Q: What does HSE06 on r2SCAN geometries give for a Ga atom (with a share of the trapped electrons; neighbours O at 1.86, 1.89 and 2.14 Å; nearest metal Zn at 2.49 Å; 1.63 Å from the defect) at an O vacancy (charge 0; the missing O was bonded to 1 In, 1 Ga and 2 Zn; nearest metals Ga at 1.6 Å, Zn at 1.9 Å, Zn at 2.5 Å, In at 2.5 Å and Ga at 3.5 Å) in melt-quenched amorphous InGaZnO4 (quench rate 3 K/ps) (remark: such values missed their lab check; a learned potential made the glass)?
A: The quadrupole coupling C_Q of ⁷¹Ga is 28.0 MHz and the field-gradient asymmetry η is 0.51.

Q: What does r2SCAN give for a Ga atom (bonded to 5 O; to 4 O without the defect; 3.83 Å from the defect) at an O vacancy holding one H (charge -1; as H on metal; the missing O was bonded to 4 Ga; nearest metals Ga at 1.9 Å, Ga at 2.1 Å, Ga at 2.2 Å, Ga at 2.3 Å and Ga at 3.2 Å) in am-Ga2O3 (remark: such values missed their lab check; a learned potential made the glass; metals trap two of the electrons, and in HSE06 such forms are almost never as stable as charge +1)?
A: The quadrupole coupling C_Q of ⁷¹Ga is -10.2 MHz and the field-gradient asymmetry η is 0.32.